First-principles data

compound  symmetry  functional  remark  result
Cu1 O6 Sc1 Si2  R32  HSEsol  -  calculated band-gap energy 2.93 eV
Al1 O4 V1  F-43m  TASK  doubtful  hole effective mass mh* harmonically averaged over directions 1.880 m0